Calculations on an ordered monolayer of the amine C12H27N (R-NH2 → RNH2*, R = dodecyl) on bare CoSi2(111), ending in a Si-Co-Si trilayer with r2SCAN+rVV10 on rev-vdW-DF2 geometries (remark: this kind of calculation missed its lab check; at one density or more, not every molecule is bonded to the surface) yield an energetically most favorable coverage on a per-molecule basis (out of 3.28, 4.1 and 5.47) of 3.28 molecules/nm².

With RPBE ΔSCF on r2SCAN+rVV10 geometries, we obtain for an F atom (in F4W; bonded to W) of the adsorbed product of the step WF5* → WF4* + F* (earlier: WF6 dissociates at its bond to F) on bare W(110) (coverage 0.88 per nm²) (remark: its lab check passed, but had no case like this; the product may have lower forms) an EB(F 1s) (EF = 0, calibrated to one experimental line) of 684.63 eV.

With HSE06 on r2SCAN+rVV10 geometries, we obtain for polar orthorhombic (Pca21) Hf0.5Zr0.5O2 with Sr on 6.25% of the cation sites and compensating vacancies on 3.12% of the O sites (clamped to the polar phase's (001) plane at -2% biaxial strain, in its own lowest orientation, one quasi-random Hf15Zr15Sr2O62 cell) (remark: not checked against measurements) a calculated band gap (counting any defect levels) of 5.2 eV.

With PW6B95-D3(BJ)//ωB97X-D3(BJ), we obtain for the gas-phase ligand exchange Sc(Me-amd)3 + BH3 → ScH(Me-amd)2 + BH2N(C(CH3)(NCH3))(CH3) (Me-amd: N,N'-dimethylacetamidinate) (remark: not checked against measurements; a lower saddle may exist) a 298 K enthalpy of the transition structure for elementary step 1 of 2 on the singlet PES relative to infinitely separated reactants of -12.1 kJ mol⁻¹.

With r2SCAN, we obtain for a Zn atom (neighbours O at 1.96, 1.99 and 2.04 Å; nearest metal Zn at 2.79 Å; 5.29 Å from the defect) with the most spin in its sphere at an O vacancy holding one H (charge 0; as H on metal; the missing O was bonded to 4 Zn; nearest metals Zn at 1.9 Å, Zn at 2.1 Å, Zn at 2.1 Å, Zn at 2.7 Å and Zn at 3.3 Å) in a-InZnO (In:Zn = 1:3) (remark: a learned potential made the glass; the structure isn't a minimum in HSE06; it may ionize in a larger cell; this form is never the stable one in HSE06) a local s spin magnetization inside the PAW sphere of 0.089 electrons, an atomic p spin population (PAW sphere) of 0.062 electrons and a d contribution to the atomic spin moment inside the PAW sphere of -0.007 electrons.

Calculations on Ru on Ge's site in cristobalite-like GeSe2 (I-42d) with r2SCAN+rVV10 (remark: the spin is unsure; a lower state may be missing) yield an unpaired-spin count for q = -1 of 1 and an on-site magnetic moment of Ru in the -1 charge state, integrated over the PAW sphere of 0.59 Bohr magnetons.

Calculations on the rupture of the Al–O linkage of Al(OH)2(H2O)–OSi(OH)3 (a molecular model of aluminum silicate) on reaction with H3PO4 in water (3 added explicit waters, c(etchant) = 1 mol/L, via initial addition of the new group to the metal) with ωB97M-V/SMD//B3LYP-D4 (remark: this method missed its lab check; the metal has fewer neighbors than in many solids, so may react far more easily than its film; the metal may hold too few waters; ωB97M-V's barriers on metals are below measured ones; forms with a further bridge, which can be much lower, were left out) yield an electronic part (gas phase) of the Gibbs activation barrier at 25 °C of 11.4 kJ mol⁻¹, a continuum solvation correction ΔΔG_solv to the free-energy barrier at 25 °C of 46.9 kJ mol⁻¹, a thermal enthalpy contribution to ΔG‡ at 25 °C of -0.2 kJ mol⁻¹ and a −TΔS‡ at 25 °C of -1.3 kJ mol⁻¹.

Calculations on Ge substituting for Al at the (112)[1-10] symmetric tilt grain boundary in θ-CuAl2 (one solute atom per 0.83 nm²) with PBEsol (remark: not checked against measurements; the fracture surfaces are metastable) yield a Rice-Wang strengthening energy per solute atom (positive = strengthening, negative = embrittling), solute in its most stable site on either fracture surface of -1.01 eV.